Relaxed structures from a DFT study of In on Al's site near the interface of Al2O3 on As-terminated In0.5Ga0.5As(001)

They can include metastable forms and reference structures, such as a clean host or a free molecule. Learned potentials proposed many of the starting structures, and made any amorphous part.

A periodic cell (Al57As56Ga24H4In25O81), relaxed in r2SCAN:
247
Lattice="11.849 0 0 0 11.7451 0 -0.5169 -0.4714 31.2563" pbc="T T T"
As 0.873 0.665 0.229
As 8.043 2.071 0.211
As 4.153 4.713 0.241
As 8.118 7.809 0.272
H 5.25 5.75 0.435
As 10.615 4.816 0.483
As 0.657 6.486 0.585
As 9.623 9.746 0.645
As 3.407 9.3 0.661
In 11.8 2.713 1.574
In 5.751 8.743 1.578
Ga 2.615 11.439 1.617
Ga 8.53 0.031 1.749
In 5.763 2.905 1.658
Ga 2.627 5.7 1.943
Ga 8.977 5.956 1.89
In 11.688 8.622 1.911
As 4.101 1.295 2.983
As 10.081 1.38 3.137
As 7.373 4.41 3.114
As 4.18 7.184 3.209
As 7.249 10.187 3.198
As 1.411 4.086 3.304
As 1.385 10.128 3.341
As 10.116 7.304 3.527
Ga 8.682 2.833 4.581
In 5.638 11.665 4.627
Ga 2.848 2.703 4.669
In 5.704 5.699 4.702
Ga 2.799 8.629 4.695
In 11.573 11.614 4.693
In 11.706 5.634 4.758
Ga 8.627 8.759 4.773
As 1.419 1.287 6.126
As 7.306 1.359 6.066
As 4.12 10.151 6.138
As 4.154 4.186 6.16
As 10.012 4.231 6.15
As 1.435 7.17 6.16
As 7.269 7.225 6.156
As 10.016 10.175 6.208
Ga 8.647 -0.088 7.591
In 5.752 2.76 7.64
In 11.666 2.775 7.581
Ga 2.776 5.686 7.587
Ga 8.659 5.751 7.587
In 11.647 8.644 7.605
In 5.701 8.696 7.639
Ga 2.751 11.577 7.616
As 10.042 1.333 9.041
As 4.109 7.166 9.044
As 4.127 1.295 9.084
As 1.393 4.26 9.052
As 7.315 4.289 9.072
As 10.022 7.196 9.068
As 1.391 10.117 9.076
As 7.313 10.18 9.07
In 11.635 -0.135 10.511
Ga 2.762 2.795 10.506
Ga 8.705 2.818 10.489
In 5.681 5.726 10.545
In 11.604 5.694 10.519
Ga 2.745 8.607 10.511
Ga 8.668 8.7 10.529
In 5.735 -0.137 10.587
As 1.361 1.378 11.955
As 7.344 1.414 11.985
As 4.11 4.229 12.023
As 10.056 4.197 12.014
As 1.346 7.156 11.968
As 7.281 7.212 11.97
As 4.152 10.043 11.951
As 10.053 10.165 11.993
Ga 2.767 -0.162 13.257
Ga 8.74 -0.019 13.425
Ga 2.658 5.656 13.439
Ga 8.631 5.69 13.362
In -0.213 8.655 13.443
In 5.776 2.842 13.535
In 5.718 8.627 13.544
In -0.183 2.789 13.567
As 4.111 1.237 14.744
As 9.937 7.152 14.791
As 1.398 10.243 14.756
As 7.386 10.265 14.809
As 3.972 7.118 14.882
As 7.306 4.41 15.031
As 10.101 1.329 15.089
As 1.389 4.234 15.093
Ga 8.748 8.786 16.235
Ga 2.822 8.87 16.22
In 5.6 -0.233 16.292
Ga 2.78 2.5 16.393
Ga 8.697 2.907 16.435
In 11.53 5.817 16.359
In -0.12 -0.241 16.544
In 5.489 5.737 16.521
As 0.704 8.003 17.448
As 6.553 8.007 17.443
As 2.095 0.52 17.739
As 7.286 1.3 17.707
As 4.557 3.546 17.691
H 8.413 0.267 17.773
As 10.575 9.479 17.847
As 4.626 9.611 17.811
As 10.016 4.529 18.091
H 1.002 7.679 18.899
Al 3.043 4.002 19.414
Al 8.583 5.741 19.676
O 6.824 5.949 19.678
O -0.003 2.151 19.842
Al -0.148 3.925 19.822
O 1.459 4.754 19.782
Al 6.899 7.899 19.837
Al 1.494 1.177 19.963
Al 7.416 1.706 20.102
O 9.122 2.197 20.192
O 8.765 7.472 20.243
O 6.974 9.66 20.189
O 9.852 11.315 20.196
O 4.532 0.328 20.402
O 2.758 2.481 20.472
O 3.867 5.235 20.485
Al 10.617 1.041 20.59
Al 8.389 10.634 20.708
Al 5.691 10.852 20.703
O 6.046 2.703 20.76
Al 5.503 5.796 20.81
Al 4.421 1.936 20.866
O 7.201 0.183 21.025
Al 2.219 5.93 21.06
O 5.481 7.556 21.075
O 0.641 0.081 21.164
O 8.758 4.861 21.196
O 2.646 7.646 21.371
O 11.077 4.085 21.517
Al 9.459 3.225 21.577
Al 9.751 8.071 21.595
O 0.477 6.364 21.687
O 11.414 8.832 21.824
Al 4.179 8.352 22.015
O 8.952 9.606 22.057
O 4.805 10.053 22.082
Al 0.454 10.441 22.225
O 10.36 1.653 22.29
O 6.308 5.137 22.301
Al 1.067 7.91 22.353
O 7.953 2.898 22.512
Al 6.177 3.333 22.46
O 4.305 2.732 22.561
O 2.291 5.043 22.615
Al 8.076 5.51 22.65
Al 0.367 4.873 22.699
O 9.068 6.995 22.91
O 1.818 9.562 22.924
Al 2.705 3.423 23.006
O 0.951 3.125 23.131
O 5.975 0.814 23.628
Al 11.419 2.141 23.576
Al 9.641 10.12 23.564
Al 4.873 11.034 23.623
O 4.023 7.767 23.715
O 11.262 10.737 23.711
In 7.974 1.489 23.949
O 1.147 7.522 24.103
O 3.655 0.567 24.254
O 6.118 3.307 24.28
O 8.423 4.894 24.32
O 8.65 11.353 24.277
O -0.364 5.227 24.365
Al 4.796 1.958 24.482
Al 2.488 8.734 24.548
O 6.128 10.016 24.46
O 0.672 1.171 24.558
O 10.203 2.718 24.726
O 6.885 6.752 24.663
Al 8.64 7.205 24.677
O 8.934 8.959 24.742
O 3.073 3.218 24.788
O 3.769 9.992 24.849
Al 5.146 7.113 24.891
Al 6.638 4.868 25.065
Al 7.695 10.167 25.147
Al 0.011 -0.275 25.229
Al 9.986 4.64 25.289
O 4.881 5.414 25.287
Al 0.714 6.33 25.315
Al 1.656 2.264 25.543
Al 3.094 -0.32 25.749
O 1.411 10.637 25.839
Al 3.475 4.591 25.921
O 8.051 1.691 26.008
O 2.252 5.782 25.992
O 9.662 6.581 25.957
Al 5.27 9.774 26.047
O 5.045 2.032 26.306
O 2.26 8.375 26.314
O 10.667 0.346 26.395
O 5.137 8.048 26.378
Al 9.774 2.036 26.501
O 0.749 3.295 26.539
O 2.566 1.167 26.552
O 6.83 4.253 26.718
O 7.052 9.963 26.724
Al 6.678 2.462 26.766
O 9.763 3.852 26.836
O 0.225 6.85 26.941
O 4.467 11.057 26.949
O 11.113 9.315 27.159
Al 10.431 7.594 27.342
Al 1.127 9.493 27.304
O 3.451 3.808 27.529
Al 2.083 6.941 27.516
Al 3.624 2.005 27.692
Al 10.758 10.982 27.834
Al 5.156 7.604 28.109
Al 1.075 3.535 28.22
O 8.692 8.335 28.227
O 3.805 6.48 28.26
Al 7.84 9.909 28.298
O 0.594 11.088 28.342
O 9.534 1.937 28.402
O 7.014 2.119 28.44
Al 6.748 4.912 28.359
O 6.599 6.658 28.464
O 9.152 11.103 28.536
Al 9.689 3.734 28.62
O 1.654 5.288 28.741
O 1.784 8.447 28.664
Al 4.864 11.157 28.719
O 1.978 2.098 28.841
O 10.379 6.668 28.913
O 4.724 9.137 28.876
O 4.62 1.288 28.975
O -0.456 4.024 28.998
Al 3.614 4.868 29.034
O 8.384 4.929 28.99
O 6.689 11.109 29.021
Al 8.147 0.833 29.08
O 5.426 4.101 29.207
Al 8.496 6.809 29.203
O 3.076 11.042 29.29
Al 1.622 0.398 29.415
Al -0.048 5.707 29.46
Al 3.054 9.275 29.622
Al 5.802 2.374 29.727
H 9.544 9.488 30.473

A periodic cell (Al57As56Ga24H4In25O81, charge -1, net moment 1 μB), relaxed in r2SCAN:
247
Lattice="11.849 0 0 0 11.7451 0 -0.5169 -0.4714 31.2563" pbc="T T T"
As 4.046 4.738 0.168
As 0.94 0.647 0.267
As 8.158 7.673 0.283
As 8.422 1.808 0.424
As 10.637 4.73 0.434
H 5.255 5.625 0.413
As 0.64 6.424 0.534
As 3.51 9.313 0.636
As 9.691 9.583 0.668
In 5.947 2.71 1.342
In 11.792 2.655 1.606
In 5.837 8.682 1.564
Ga 2.721 11.439 1.629
Ga 8.728 11.604 1.844
Ga 2.635 5.702 1.902
Ga 9.015 5.83 1.898
In 11.756 8.536 1.924
As 4.236 1.298 2.929
As 7.385 4.258 3.032
As 4.232 7.145 3.189
As 7.326 10.097 3.24
As 10.208 1.28 3.268
As 1.46 4.061 3.285
As 1.466 10.073 3.323
As 10.167 7.207 3.524
Ga 2.945 2.679 4.615
Ga 8.732 2.77 4.578
In 5.78 5.617 4.628
In 5.706 11.633 4.602
Ga 2.875 8.59 4.691
In 11.768 5.576 4.779
Ga 8.695 8.671 4.788
In 11.716 11.534 4.776
As 1.543 1.268 6.142
As 7.361 1.308 6.086
As 4.221 4.16 6.147
As 7.317 7.141 6.148
As 4.192 10.123 6.14
As 10.057 4.181 6.166
As 1.498 7.135 6.167
As 10.084 10.105 6.229
In -0.117 2.726 7.571
In 5.806 2.731 7.637
Ga 2.842 5.653 7.586
Ga 8.715 5.707 7.6
In 5.768 8.646 7.62
In 11.715 8.596 7.631
Ga 2.842 11.553 7.637
Ga 8.714 11.608 7.598
As 4.195 1.278 9.119
As 10.106 1.295 9.055
As 1.449 4.226 9.055
As 7.361 4.258 9.096
As 4.169 7.141 9.056
As 10.073 7.16 9.094
As 1.455 10.096 9.093
As 7.368 10.136 9.078
Ga 2.811 2.776 10.527
Ga 8.759 2.787 10.498
In 11.662 5.657 10.527
Ga 2.807 8.586 10.524
Ga 8.724 8.677 10.549
In -0.153 11.58 10.539
In 5.737 5.711 10.571
In 5.804 11.58 10.598
As 1.409 1.365 11.992
As 7.401 1.39 12.008
As 10.097 4.179 12.032
As 1.392 7.137 11.977
As 7.33 7.208 12.01
As 4.208 10.031 11.972
As 10.098 10.149 12.03
As 4.151 4.221 12.05
Ga 2.827 -0.174 13.285
Ga 8.684 5.682 13.389
Ga 8.787 -0.027 13.468
In 5.822 2.825 13.544
Ga 2.695 5.654 13.462
In -0.168 8.623 13.465
In -0.162 2.77 13.596
In 5.78 8.648 13.585
As 4.174 1.227 14.777
As 9.987 7.129 14.846
As 1.429 10.234 14.764
As 4.014 7.13 14.893
As 7.433 10.29 14.889
As 7.336 4.413 15.05
As 1.392 4.242 15.114
As 10.112 1.346 15.154
Ga 2.872 8.883 16.225
Ga 8.803 8.779 16.279
In 5.682 -0.159 16.406
Ga 2.794 2.517 16.364
Ga 8.666 2.918 16.501
In 5.526 5.755 16.528
In 11.55 5.799 16.462
In -0.093 11.493 16.554
As 0.776 7.993 17.476
As 6.594 8.009 17.487
As 2.114 0.546 17.71
As 4.548 3.578 17.677
As 4.657 9.62 17.825
H 8.427 0.382 17.887
As 7.31 1.415 17.907
As 10.648 9.461 17.89
As 9.985 4.596 18.253
H 1.09 7.698 18.93
Al 2.995 4.005 19.359
O 1.395 4.728 19.733
O 9.696 -0.235 19.848
O 6.888 5.991 19.794
O 0.002 2.049 19.894
Al -0.173 3.831 19.858
Al 8.645 5.841 19.949
Al 6.904 7.943 19.888
Al 1.547 1.093 19.972
O 6.945 9.718 20.196
O 4.537 0.366 20.346
Al 7.443 1.91 20.409
O 2.72 2.498 20.409
O 8.754 7.607 20.434
Al 10.425 1.165 20.455
O 9.185 2.444 20.474
O 3.799 5.233 20.482
Al 8.353 10.733 20.547
Al 4.391 1.983 20.748
O 5.929 2.879 20.654
Al 5.675 10.908 20.732
Al 5.445 5.831 20.783
Al 2.128 5.893 20.994
O 5.425 7.596 21.035
O 7.189 0.25 21.061
O 1.075 -0.048 21.219
O 2.618 7.571 21.373
O 11.17 3.882 21.641
O 8.747 5.09 21.576
O 0.366 6.435 21.57
Al 9.808 8.307 21.749
O -0.321 8.943 21.838
Al 9.341 3.473 21.972
Al 4.123 8.367 22.001
O 9.109 9.949 21.974
O 4.753 10.066 22.055
O 10.466 0.947 22.285
O 7.687 2.731 22.324
O 6.16 5.218 22.329
Al 1.071 7.901 22.35
Al 0.692 10.45 22.325
Al 6.012 3.436 22.401
O 4.269 2.738 22.46
O 2.003 4.87 22.501
Al 0.196 5.065 22.639
Al 2.693 3.355 22.945
Al 7.823 5.933 22.895
O 9.22 7.189 23.037
O 1.962 9.444 22.986
Al 9.863 11.133 23.029
Al 11.34 2.078 23.382
O 1.192 2.577 23.38
O 5.792 0.795 23.622
Al 4.79 11.007 23.612
O 9.928 3.124 23.728
O 4.074 7.735 23.701
O 11.429 10.794 23.749
In 7.649 1.585 24.012
O 1.212 7.362 24.051
O 8.676 -0.16 24.191
O 3.493 0.545 24.16
O 6.035 3.229 24.234
O 7.011 7.043 24.241
O -0.392 5.195 24.314
O 8.194 4.875 24.368
O 6.172 10.097 24.418
Al 4.627 1.944 24.476
Al 2.571 8.609 24.548
O 3.222 3.331 24.697
Al 8.743 7.514 24.739
Al 5.331 7.187 24.801
O 3.766 9.99 24.851
O -0.1 1.441 24.991
O 9.029 9.144 25.033
Al 9.873 4.573 25.077
Al 7.793 10.306 25.087
Al 6.609 4.612 25.163
Al 1.458 2.395 25.278
O 5.071 5.492 25.335
Al 0.806 6.155 25.287
Al -0.174 -0.259 25.373
Al 2.987 -0.292 25.695
Al 3.569 4.639 25.895
O 2.439 5.916 25.915
O 9.617 6.521 25.922
O 1.31 10.747 25.909
Al 5.32 9.885 26.02
O 7.891 1.575 26.094
O 2.421 1.309 26.31
O 4.958 1.996 26.294
O 0.932 3.678 26.297
O 5.292 8.115 26.304
O 2.213 8.45 26.299
O 9.814 3.499 26.516
O 10.371 0.074 26.551
Al 9.558 1.689 26.733
O 7.035 10.261 26.683
O 6.794 4.049 26.797
O 0.273 6.747 26.855
O 4.374 11.128 26.899
Al 6.535 2.28 26.984
Al 10.532 7.48 27.216
O 11.108 9.194 27.255
Al 1.099 9.538 27.331
O 3.427 3.859 27.506
Al 2.108 6.989 27.475
Al 3.446 2.04 27.576
Al 1.091 3.668 28.027
Al 5.184 7.629 28.033
Al 10.614 10.771 28.003
O 3.809 6.54 28.196
O 8.433 8.429 28.317
Al 7.679 10.002 28.307
Al 9.676 3.725 28.406
Al 6.725 4.861 28.376
O 6.572 6.601 28.407
O 0.464 11.062 28.391
O 9.391 1.951 28.481
O 1.765 8.446 28.649
O 1.809 2.11 28.652
O 6.877 2.087 28.686
O 11.35 4.106 28.744
O 1.636 5.36 28.682
O 9.044 11.089 28.728
Al 4.743 11.229 28.671
O 8.427 4.93 28.807
O 10.336 6.728 28.829
O 4.695 9.163 28.775
O 4.438 1.35 28.887
Al 3.58 4.953 29.022
Al 8.431 6.854 29.131
O 6.535 11.176 29.074
O 5.35 4.167 29.201
O 2.974 11.038 29.216
Al 8.022 0.789 29.333
Al 1.525 0.422 29.384
Al -0.094 5.736 29.402
Al 3.051 9.269 29.588
Al 5.5 2.446 29.83
H 9.567 9.381 30.496

A periodic cell (Al57As56Ga24H4In25O81, charge -1, net moment 1 μB), relaxed in r2SCAN:
247
Lattice="11.849 0 0 0 11.7451 0 -0.5169 -0.4714 31.2563" pbc="T T T"
As 4.044 4.721 0.151
As 0.958 0.654 0.274
As 8.165 7.655 0.301
As 8.442 1.799 0.44
As 10.65 4.723 0.434
H 5.257 5.599 0.403
As 0.655 6.414 0.54
As 3.535 9.32 0.625
As 9.702 9.567 0.678
In 5.985 2.69 1.339
In 11.798 2.65 1.617
In 5.852 8.671 1.57
Ga 2.741 11.437 1.63
Ga 2.647 5.682 1.904
Ga 9.029 5.818 1.907
In 11.768 8.523 1.934
Ga 8.745 11.589 1.853
As 4.257 1.293 2.928
As 7.399 4.248 3.037
As 4.243 7.132 3.185
As 7.338 10.087 3.247
As 10.221 1.266 3.278
As 1.471 4.049 3.292
As 1.483 10.065 3.32
As 10.182 7.194 3.533
Ga 2.962 2.669 4.618
Ga 8.744 2.758 4.585
In 5.793 5.608 4.631
In 5.719 11.623 4.608
Ga 2.888 8.579 4.69
In -0.067 5.565 4.789
Ga 8.707 8.66 4.794
In 11.734 11.521 4.782
As 1.56 1.256 6.145
As 7.374 1.296 6.092
As 4.205 10.109 6.141
As 4.236 4.15 6.15
As 10.07 4.167 6.17
As 1.513 7.125 6.171
As 7.33 7.128 6.153
As 10.098 10.092 6.233
In -0.104 2.711 7.576
In 5.818 2.718 7.643
Ga 2.855 5.641 7.591
Ga 8.727 5.692 7.605
In -0.121 8.582 7.637
In 5.78 8.633 7.625
Ga 2.856 11.537 7.641
Ga 8.728 11.594 7.603
As 4.208 1.261 9.122
As 10.12 1.28 9.059
As 1.461 4.212 9.059
As 7.374 4.242 9.1
As 4.182 7.127 9.061
As 10.086 7.143 9.098
As 1.469 10.081 9.097
As 7.381 10.121 9.081
Ga 2.822 2.759 10.53
Ga 8.772 2.771 10.504
In 11.673 5.639 10.535
Ga 2.819 8.571 10.53
In -0.141 11.564 10.542
In 5.748 5.694 10.575
Ga 8.736 8.66 10.553
In 5.816 11.563 10.605
As 1.42 1.347 11.994
As 7.415 1.372 12.013
As 10.108 4.162 12.04
As 1.404 7.121 11.982
As 7.342 7.19 12.011
As 4.22 10.013 11.979
As 10.11 10.132 12.031
As 4.161 4.202 12.051
Ga 2.837 -0.191 13.291
Ga 8.691 5.664 13.398
Ga 8.801 -0.046 13.475
In 5.833 2.808 13.546
Ga 2.705 5.633 13.465
In -0.156 8.61 13.469
In -0.153 2.747 13.602
In 5.793 8.626 13.59
As 4.184 1.212 14.78
As 9.994 7.12 14.846
As 1.44 10.217 14.773
As 4.029 7.105 14.895
As 7.446 10.269 14.89
As 1.403 4.22 15.116
As 7.346 4.387 15.056
As 10.128 1.318 15.162
Ga 2.882 8.857 16.225
Ga 8.818 8.768 16.293
In 5.69 -0.181 16.401
Ga 2.802 2.494 16.373
Ga 8.682 2.891 16.509
In 5.536 5.728 16.536
In 11.554 5.777 16.451
In -0.073 11.474 16.576
As 0.789 7.964 17.47
As 6.598 7.994 17.479
As 2.141 0.526 17.727
As 4.543 3.559 17.698
As 4.663 9.604 17.824
H 8.434 0.345 17.892
As 7.316 1.376 17.897
As 10.668 9.438 17.912
As 9.981 4.552 18.218
H 1.116 7.664 18.922
Al 2.98 4.001 19.371
O 1.379 4.726 19.726
Al -0.178 3.793 19.833
O 6.855 5.954 19.772
O 9.689 -0.298 19.87
O -0.001 2.019 19.859
Al 8.606 5.761 19.904
Al 6.902 7.928 19.872
Al 1.541 1.076 19.985
O 6.957 9.698 20.219
O 4.542 0.355 20.344
Al 7.446 1.871 20.385
O 9.181 2.397 20.415
O 2.71 2.499 20.445
O 8.749 7.525 20.369
Al 10.439 1.101 20.488
O 3.778 5.239 20.488
O 5.939 2.86 20.641
Al 8.366 10.717 20.642
Al 4.395 1.975 20.735
Al 5.678 10.892 20.731
Al 5.43 5.819 20.781
Al 2.102 5.912 20.984
O 5.421 7.583 21.031
O 7.178 0.232 21.092
O 1.093 -0.082 21.219
O 2.596 7.59 21.384
O 8.74 5.032 21.543
O 11.161 3.906 21.598
O 0.338 6.458 21.564
Al 9.814 8.195 21.648
Al 9.375 3.4 21.911
O 11.472 8.933 21.862
Al 4.121 8.36 21.99
O 9.047 9.784 22.004
O 4.739 10.061 22.059
O 10.549 0.99 22.239
O 7.704 2.72 22.3
O 6.168 5.208 22.324
Al 0.577 10.478 22.34
Al 6.031 3.423 22.382
Al 1.046 7.917 22.366
O 4.286 2.735 22.458
O 1.982 4.883 22.487
Al 0.173 5.07 22.619
Al 2.69 3.36 22.897
Al 7.844 5.892 22.864
O 9.24 7.136 23.005
O 1.863 9.466 23.023
Al 11.361 2.005 23.35
O 1.192 2.597 23.364
Al 9.674 10.411 23.502
O 5.793 0.78 23.642
Al 4.751 11.014 23.611
O 9.935 3.071 23.698
O 4.052 7.749 23.695
O 11.356 10.734 23.842
In 7.678 1.562 23.958
O 1.185 7.332 24.058
O 8.61 -0.185 24.235
O 3.482 0.564 24.152
O 6.066 3.225 24.219
O 7.011 7.06 24.209
O 11.408 5.19 24.303
O 8.229 4.893 24.383
Al 4.633 1.96 24.455
Al 2.523 8.615 24.546
O 6.097 10.08 24.453
O 3.221 3.359 24.668
Al 8.729 7.525 24.682
O 8.982 9.245 24.732
Al 5.321 7.186 24.774
O 3.711 10.002 24.858
O -0.07 1.458 24.992
Al 9.891 4.385 24.966
Al 7.666 10.359 25.14
Al 1.468 2.442 25.244
Al 6.623 4.611 25.15
O 5.082 5.49 25.308
Al 0.787 6.112 25.302
Al -0.167 -0.214 25.404
Al 2.968 -0.254 25.689
Al 3.568 4.658 25.872
O 2.446 5.945 25.913
O 1.305 10.791 25.948
O 9.545 6.774 25.997
Al 5.228 9.855 26.041
O 7.862 1.564 26.081
O 2.414 1.355 26.291
O 4.942 2.028 26.282
O 0.928 3.743 26.254
O 5.247 8.089 26.291
O 2.174 8.475 26.3
O 9.808 3.473 26.491
O 10.352 0.088 26.556
Al 9.514 1.679 26.743
O 7.002 10.169 26.725
O 6.804 4.061 26.787
O 0.265 6.746 26.863
O 4.359 11.162 26.891
Al 6.521 2.297 26.972
Al 10.552 7.518 27.255
O 11.089 9.236 27.258
Al 1.089 9.575 27.344
O 3.409 3.888 27.49
Al 2.096 7.014 27.468
Al 3.435 2.073 27.558
Al 1.086 3.7 27.995
Al 5.178 7.633 28.029
Al 10.594 10.802 28.028
O 3.792 6.566 28.208
Al 9.668 3.74 28.389
Al 6.724 4.879 28.362
O 6.573 6.618 28.396
O 8.412 8.475 28.424
Al 7.642 10.019 28.373
O 0.441 11.095 28.409
O 9.365 1.973 28.483
O 1.787 2.138 28.628
O 6.852 2.115 28.683
O 11.34 4.128 28.709
O 1.628 5.374 28.682
O 1.752 8.472 28.652
O 4.69 9.186 28.739
O 9.011 11.128 28.726
Al 4.719 11.271 28.665
O 8.428 4.946 28.796
O 4.411 1.383 28.877
O 10.34 6.757 28.859
Al 3.562 4.975 29.016
Al 8.431 6.866 29.147
O 6.503 11.221 29.079
O 5.337 4.198 29.179
O 2.96 11.057 29.205
Al 7.996 0.827 29.343
Al 1.516 0.455 29.385
Al -0.099 5.742 29.41
Al 3.052 9.287 29.579
Al 5.468 2.485 29.823
H 9.576 9.366 30.506

A periodic cell (Al57As56Ga24H4In25O81, charge -2), relaxed in r2SCAN:
247
Lattice="11.849 0 0 0 11.7451 0 -0.5169 -0.4714 31.2563" pbc="T T T"
As 7.948 2.106 0.221
As 4.175 4.758 0.246
As 0.923 0.738 0.278
As 8.055 7.657 0.272
As 10.624 4.839 0.413
H 5.287 5.777 0.45
As 0.621 6.522 0.458
As 9.537 9.643 0.629
As 3.469 9.334 0.67
In 11.801 2.777 1.577
In 5.794 8.7 1.58
Ga 2.647 11.452 1.627
Ga 8.506 0.008 1.699
In 5.748 2.929 1.655
Ga 2.596 5.777 1.875
Ga 8.98 5.924 1.886
In 11.655 8.609 1.878
As 4.109 1.32 3.006
As 10.067 1.389 3.095
As 7.37 4.41 3.135
As 4.172 7.199 3.207
As 7.249 10.192 3.208
As 1.425 4.153 3.288
As 1.371 10.121 3.309
As 10.12 7.287 3.527
In 5.655 -0.061 4.638
Ga 8.684 2.831 4.576
Ga 2.852 2.748 4.66
In 5.707 5.725 4.706
Ga 2.796 8.65 4.685
In 11.578 11.637 4.657
In 11.72 5.66 4.781
Ga 8.647 8.773 4.766
As 1.419 1.317 6.109
As 7.319 1.378 6.086
As 4.12 10.173 6.138
As 4.162 4.214 6.173
As 10.019 4.24 6.153
As 1.45 7.2 6.178
As 7.279 7.252 6.161
As 10.036 10.202 6.202
Ga 8.671 -0.065 7.602
In 11.678 2.796 7.593
Ga 2.795 5.721 7.607
Ga 8.673 5.775 7.593
In 5.714 8.73 7.646
In 11.666 8.684 7.619
Ga 2.758 11.613 7.615
In 5.768 2.795 7.655
As 4.141 1.324 9.09
As 10.063 1.355 9.064
As 1.407 4.29 9.061
As 7.328 4.326 9.094
As 4.132 7.201 9.065
As 10.039 7.228 9.074
As 1.408 10.159 9.094
As 7.329 10.216 9.079
Ga 2.783 2.831 10.52
Ga 8.724 2.85 10.512
In 11.625 5.733 10.537
Ga 2.772 8.651 10.537
Ga 8.691 8.743 10.544
In 5.759 -0.093 10.609
In 11.658 -0.103 10.556
In 5.708 5.775 10.588
As 1.392 1.422 11.98
As 7.369 1.451 12.015
As 10.074 4.238 12.029
As 4.134 4.256 12.038
As 1.367 7.199 11.983
As 7.312 7.279 12
As 4.185 10.085 11.976
As 10.067 10.196 12.03
Ga 2.81 -0.111 13.293
Ga 8.665 5.751 13.388
Ga 8.762 0.024 13.484
Ga 2.684 5.693 13.456
In -0.191 8.685 13.49
In -0.168 2.827 13.596
In 5.806 2.884 13.58
In 5.775 8.713 13.603
As 4.152 1.28 14.79
As 1.41 10.305 14.763
As 4.022 7.157 14.863
As 9.978 7.169 14.854
As 7.413 10.354 14.915
As 7.322 4.501 15.043
As 10.121 1.391 15.14
As 1.388 4.291 15.107
Ga 2.884 8.926 16.17
Ga 8.79 8.819 16.291
Ga 2.796 2.584 16.406
In 5.636 -0.102 16.459
Ga 8.7 3.01 16.462
In 11.551 5.828 16.479
In -0.079 -0.183 16.607
In 5.491 5.803 16.575
As 0.809 8.019 17.427
As 6.589 8.048 17.507
As 2.138 0.599 17.749
As 4.576 3.605 17.681
As 7.3 1.546 17.816
As 4.624 9.63 17.795
H 8.433 0.524 17.869
As 10.676 9.481 17.873
As 10.067 4.581 18.281
H 1.142 7.735 18.878
Al 3.175 3.81 19.567
O 9.775 -0.245 19.663
O 1.536 4.567 19.789
O 6.961 5.952 19.784
Al -0.066 3.734 19.874
Al 6.914 7.98 19.922
O 4.595 0.259 20.028
O 0.092 1.955 19.959
Al 8.708 5.859 20
Al 1.651 1.007 20.097
Al 7.458 2.059 20.259
O 6.938 9.757 20.291
O 9.251 2.455 20.423
O 8.777 7.635 20.4
Al 8.426 10.768 20.424
Al 10.451 1.104 20.451
O 3.892 5.145 20.607
O 2.865 2.33 20.652
O 5.857 2.827 20.69
O 7.379 0.376 20.829
Al 5.545 5.781 20.811
Al 5.656 10.959 20.904
Al 2.168 5.795 21.039
O 5.455 7.538 21.015
Al 4.553 1.604 21.103
O 1.219 -0.17 21.316
O 2.613 7.482 21.421
O 11.209 3.86 21.6
O 0.387 6.364 21.562
O 8.881 5.185 21.669
Al 9.814 8.374 21.687
O -0.317 8.877 21.832
Al 9.376 3.471 21.929
O 9.155 10.011 21.875
Al 4.133 8.212 22.009
O 4.583 9.899 22.011
O 10.564 0.781 22.225
O 7.701 2.79 22.25
O 5.508 0.404 22.401
Al 6.05 3.484 22.422
O 6.283 5.267 22.372
Al 1.052 7.808 22.411
Al 0.586 10.388 22.387
O 1.994 4.766 22.529
O 4.35 2.671 22.627
Al 0.197 5.016 22.649
Al 2.723 3.244 22.914
Al 7.956 6.065 23.017
In 7.541 0.887 23.126
O 9.182 7.472 23.087
O 1.811 9.345 23.125
Al 11.393 1.89 23.314
Al 9.595 10.955 23.31
O 1.241 2.426 23.366
Al 4.673 10.921 23.511
O 10.005 2.983 23.599
O 4.074 7.634 23.737
O 11.322 10.748 23.843
O 1.242 7.137 24.094
O 6.035 3.28 24.193
O 7.019 7.214 24.23
O 3.704 0.554 24.26
O 11.4 5.095 24.327
O 8.333 4.941 24.423
O 6.089 10.286 24.433
Al 4.735 2.011 24.622
Al 2.539 8.489 24.586
O 8.781 9.97 24.649
O 3.167 3.342 24.72
Al 8.581 8.166 24.666
Al 5.352 7.12 24.832
Al 9.918 4.184 24.886
O 3.692 9.93 24.853
O 6.255 0.967 25.034
O -0.096 1.423 25.016
Al 6.736 4.532 25.137
Al 1.48 2.42 25.262
Al 7.458 11.156 25.341
Al -0.081 -0.289 25.404
Al 0.864 5.886 25.371
O 5.212 5.44 25.467
Al 3.028 -0.292 25.716
Al 3.681 4.542 25.959
O 2.548 5.858 26.01
O 9.385 7.381 25.963
Al 5.261 9.843 25.978
O 1.377 10.733 25.987
O 0.931 3.769 26.247
O 8.2 0.909 26.275
O 2.418 1.319 26.32
O 5.25 8.082 26.308
O 2.176 8.377 26.339
O 4.842 2.365 26.438
O 9.872 3.328 26.452
Al 6.648 1.953 26.554
O 10.607 -0.004 26.678
O 7.072 3.785 26.65
O 6.934 10.177 26.736
Al 9.728 1.529 26.775
O 0.235 6.613 26.868
O 4.37 11.116 26.922
Al 10.589 7.538 27.164
O 11.193 9.183 27.364
Al 1.167 9.516 27.393
Al 2.175 6.932 27.521
Al 3.447 2.043 27.618
O 3.25 3.868 27.639
Al 1.212 3.726 28.007
Al 5.293 7.571 28.027
Al 10.693 10.726 28.12
Al 6.824 4.637 28.188
O 6.628 6.395 28.244
O 6.917 1.916 28.337
Al 9.754 3.657 28.322
O 3.903 6.501 28.295
Al 7.599 10.002 28.36
O 9.507 1.903 28.53
O 0.543 10.985 28.53
O 8.149 8.428 28.602
O 1.798 2.083 28.67
O -0.449 4.12 28.681
O 1.644 5.438 28.734
O 1.832 8.394 28.692
O 9.054 11.044 28.743
Al 4.758 11.194 28.685
O 8.484 4.81 28.755
O 10.256 6.747 28.754
O 4.755 9.1 28.806
O 4.426 1.306 28.937
Al 8.364 6.758 29.033
O 5.447 4.027 29.124
Al 3.709 4.908 29.066
O 6.526 11.19 29.137
Al 8.061 0.797 29.164
Al -0.117 5.788 29.27
O 3.025 10.991 29.281
Al 1.582 0.407 29.417
Al 5.727 2.286 29.596
Al 3.119 9.215 29.61
H 9.456 9.338 30.458
